Compound, System, Functional, Remark, Result
non-crystalline Al0.2857Mg0.1429O0.5714, W substitutional on Al, hybrid DFT (HSE06), this method missed its lab check; a learned potential made the glass; only 3 of 6 sites gave a value; often inside a band, standard deviation over sites of the vertical level above valence band (charge 0 to -1) 0.28 eV
non-crystalline Ta0.2857O0.7143, Co substitutional on Ta, hybrid DFT (HSE06), this method missed its lab check; a learned potential made the glass; only 2 of 6 sites gave a value, standard deviation over sites of the vertical level above valence band (charge -4 to -3) 0.10 eV
amorphous ZrO2, Lu on Zr's site, hybrid DFT (HSE06), this method missed its lab check; a learned potential made the glass, standard deviation over sites of the vertical level above valence band (charge 0 to -1) 0.31 eV
non-crystalline Si–N (42.9 at.% Si and 57.1 at.% N), Fe substitutional on Si, hybrid DFT (HSE06), this method missed its lab check in oxides; a learned potential made the glass; only 3 of 6 sites gave a value, standard deviation over sites of the vertical level above valence band (charge 0 to -1) 0.12 eV
non-crystalline Si0.3333O0.6667, vanadium substitutional on Si, hybrid DFT (HSE06), this method missed its lab check; a learned potential made the glass; HSE06 spreads holes too much in silica, standard deviation over sites of the vertical level above valence band (charge +1 to 0) 0.10 eV; standard deviation over sites of the vertical level above valence band (charge 0 to +1) 0.06 eV; standard deviation over sites of the vertical level above valence band (charge 0 to -1) 0.15 eV; standard deviation over sites of the vertical level above valence band (charge -1 to 0) 0.12 eV; standard deviation over sites of the vertical level above valence band (charge -2 to -1) 0.51 eV
non-crystalline Hf0.1667Si0.1667O0.6667, Nb substitutional on Hf, hybrid DFT (HSE06), this method missed its lab check; a learned potential made the glass; often inside a band, standard deviation over sites of the vertical level above valence band (charge 0 to -1) 0.22 eV
amorphous InGaZnO4, Pb on In's site, hybrid DFT (HSE06), this method missed its lab check; a learned potential made the glass; often inside a band, standard deviation over sites of the vertical level above valence band (charge 0 to -1) 0.28 eV